Calculations on the etch step (*N)SiF3 + HF(g) + H2O(g) → *NH + H2O(g) + SiF4(g) (HF breaking the last Si-N back bond, with H2O as the proton's relay; once the site has reacted with 2 HF) on β-Si3N4(0001) with 6.0 F and 6.0 NH per nm² (1.50 nm² cell) with r²SCAN+rVV10 yield a Δμ⊥ per cell (outward positive, post-step minus pre-step surface, any gas product gone) of 0.26 e Å.

Calculations on the etch step (*Si)GeH2(OH) + HF(g) + H2O(g) → *SiH + GeH2F(OH)(g) + H2O(g) (HF breaking the last Ge-Si back bond, with H2O as the proton's relay) on Si(111), with one H on each top Si atom (1.15 nm² cell) with r²SCAN+rVV10 (remark: the reference surface relaxed to a lower form) yield a Δμ⊥ per cell (outward positive, post-step minus pre-step surface, any gas product gone) of 0.16 e Å.